formula; symmetry; theory; remark; formation energy per atom [eV atom⁻¹]
Nb₂Si₃C₅; Imm2, no. 44; DFT-LDA; doubtful: it includes the strain energy of another functional's geometry; 0.17